α-cristobalite SiO₂(101) surface with 4.9 single silanol groups per nm², band of the antisymmetric Hf-Cl stretch of Cl bonded to Hf (mixed with the skeletal bend at Hf bonded to two Cl and three O; 2 modes per cell) at the reacting site after the step O-HfCl3* + iPrOH → O-HfCl2(OiPr)* + HCl (earlier: HfCl4 binds at O-H and loses Cl as HCl), 1.6 nm² cell by DFT (PBEsol) (remark: not checked against measurements; another conformer than in r2SCAN+rVV10; the product may have lower forms; less sure, as it couples to atoms that were held) => absolute IR intensity A per cell (E-field perpendicular to the surface) 8.7 km/mol